Calculated properties

We ran r2SCAN on La3Y3Zn3AlSn2 (Imm2) and found that its DOS within ~0.4 eV of E$_{F}$ is 0.594 states/eV per atom. When NiCoS$_{2}$ (P$\bar{4}$m2) is calculated with r2SCAN+SOC, the DOS within ~0.4 eV of E$_{F}$ is 0.699 states/eV per atom, the highest spin moment of any atom is 1.923 μ_B and the largest single-atom μ$_{orb}$ (magnitude) is 0.038 μ_B. We ran PBEsol on Fe$_{3}$CoSn$_{8}$ (P422) (remark: doubtful) and found that its DOS within ~0.4 eV of E$_{F}$ is 0.617 states/eV per atom, its spin polarisation near the Fermi level is 14.37 % and its highest spin moment of any atom is 1.788 μ_B. When zinc-blende GaBi is calculated with LAK, the DOS within ~0.4 eV of E$_{F}$ is 0.080 states/eV per atom. When Nb$_{6}$IrPt (Pm$\bar{3}$) is calculated with LAK, the DOS within ~0.4 eV of E$_{F}$ is 0.820 states/eV per atom. When YZnNiGe2 (F222) is calculated with BEEF-vdW, the DOS within ~0.4 eV of E$_{F}$ is 0.266 states/eV per atom. We ran rSCAN on YRh$_{2}$Al$_{2}$ (Fmmm) and found that its DOS within ~0.4 eV of E$_{F}$ is 0.468 states/eV per atom. When HfZr3Ta2Nb2Ge4 (C2) is calculated with r2SCAN, the DOS within ~0.4 eV of E$_{F}$ is 0.475 states/eV per atom, the highest zone-center phonon frequency of the computed cell is 274.0 1/cm and the Zr$_{2}$TaNbGe$_{2}$–Hf$_{2}$TaNbGe$_{2}$ mixing energy (Immm endmembers as reference) is 0.691 meV/atom. We ran LDA on Mn$_{3}$PtAs (P$\bar{4}$m2) and found that its DOS within ~0.4 eV of E$_{F}$ is 1.149 states/eV per atom and its highest spin moment of any atom is 2.439 μ_B. We ran vdW-DF3-opt2 on BaZn$_{2}$AlSi (Fmm2) and found that its DOS within ~0.4 eV of E$_{F}$ is 0.342 states/eV per atom. We ran PBEsol on NiPdZn$_{10}$ (C2/m) and found that its DOS within ~0.4 eV of E$_{F}$ is 0.265 states/eV per atom. We ran LDA on SrPtGe3 (Fmm2) and found that its DOS within ~0.4 eV of E$_{F}$ is 0.321 states/eV per atom. When Y$_{2}$GaSi$_{2}$ (C2/m) is calculated with PBEsol, the DOS within ~0.4 eV of E$_{F}$ is 0.477 states/eV per atom and the highest zone-center phonon frequency of the computed cell is 385.4 1/cm. When AlNiPt$_{2}$ (P4/mmm) is calculated with r2SCAN, the DOS within ~0.4 eV of E$_{F}$ is 0.514 states/eV per atom, the spin polarisation near the Fermi level is -44.86 %, the highest zone-center phonon frequency of the computed cell is 293.7 1/cm and the highest spin moment of any atom is 0.670 μ_B. When PdNi$_{2}$AgSn$_{2}$ (Cmmm) is calculated with HSE06, the DOS within ~0.4 eV of E$_{F}$ is 0.343 states/eV per atom. When AlMoTaTi₃ (I4/mmm, no. 139) is calculated with optB86b-vdW, the DOS within ~0.4 eV of E$_{F}$ is 1.246 states/eV per atom. When NiPtTe$_{10}$ (C2/m) is calculated with LDA, the DOS within ~0.4 eV of E$_{F}$ is 0.445 states/eV per atom. When Sc$_{6}$TaO$_{12}$ (R$\bar{3}$) is calculated with optB88-vdW (remark: doubtful: the average over energy may be far from the value at the Fermi level itself, and can even change the other way), the DOS within ~0.4 eV of E$_{F}$ is 0.597 states/eV per atom. We ran HSE03 on Re$_{2}$CoSn$_{3}$ (Cmmm) and found that its DOS within ~0.4 eV of E$_{F}$ is 0.464 states/eV per atom. We ran r2SCAN on GaAl5N5Sb (P3m1) and found that its DOS within ~0.4 eV of E$_{F}$ is 0.086 states/eV per atom. When TaVIr$_{2}$O$_{8}$ (Immm) is calculated with PBEsol+SOC, the DOS within ~0.4 eV of E$_{F}$ is 0.427 states/eV per atom, the highest spin moment of any atom is 1.070 μ_B and the largest single-atom μ$_{orb}$ (magnitude) is 0.018 μ_B. When Pt$_{2}$Mg$_{3}$In (Pn$\bar{3}$m) is calculated with r2SCAN (remark: doubtful), the DOS within ~0.4 eV of E$_{F}$ is 0.376 states/eV per atom and the PtIn$_{2}$–PtMg$_{2}$ mixing energy (Fm$\bar{3}$m endmembers as reference) is -23.14 meV/atom. When SnGeSi4 (P3m1) is calculated with LDA, the DOS within ~0.4 eV of E$_{F}$ is 0.081 states/eV per atom. When Hf$_{6}$Nb$_{2}$CrIn$_{3}$ (Cmmm) is calculated with HSEsol, the DOS within ~0.4 eV of E$_{F}$ is 0.560 states/eV per atom and the Hf$_{2}$CrIn–Hf$_{2}$NbIn mixing energy (P4/mmm endmembers as reference) is 20.02 meV/atom.